DFT results

| Formula | Space group | Case | Theory | Remark | Result |
|---|---|---|---|---|---|
| cubic Co4RhZr | F-43m, no. 216 | - | OFR2 | doubtful: it includes the strain energy of another functional's geometry | formation enthalpy -0.25 eV atom⁻¹ |
| NaLiSe | F-43m | - | r²SCAN | - | me* 0.29 m₀ |
| tetragonal GaMnSn | I4mm, no. 107 | - | MACE-MPA-0 (machine-learned potential) | not the ground state; doubtful: it relaxed to a cell whose proportions differ from the given one's by over 8% | elastic stiffness constant C44 19.18 GPa; Poisson's ratio (Hill) 0.372 |
| trigonal Al4Ga2N5P | P3m1, no. 156 | (11-20)-plane biaxial strain: +2.25%, cell clamped out of plane | r²SCAN | - | density of states within about 0.4 eV of the Fermi energy 0.044 states/eV per atom; energy relative to the unstrained structure 15.18 meV/atom; direction-averaged in-plane stress σip (positive for tension) 8.593 GPa |
| orthorhombic Pd2W | Immm, no. 71 | - | SevenNet-0 (machine-learned potential) | - | softest optical mode frequency at q = 0 (negative if unstable) 80.12 1/cm |
| tetragonal AgGaSe4Si | I-4, no. 82 | - | PET-MAD-S 1.6 (machine-learned potential) | - | isotropic shear modulus μ (Hill approximation) 19.81 GPa; Hill Young's modulus EH 50.36 GPa; elastic stiffness constant C11 52.96 GPa; elastic stiffness constant C12 21.17 GPa; elastic stiffness constant C13 32.04 GPa; elastic stiffness constant C33 57.44 GPa |
| monoclinic CuLi5O4 | C2/m, no. 12 | - | GGA-PBEsol | - | me* 1.14 m₀ |
| monoclinic AgInSn | Cm, no. 8 | - | PET-OMat-S (machine-learned potential) | - | softest optical mode frequency at q = 0 (negative if unstable) 34.64 1/cm |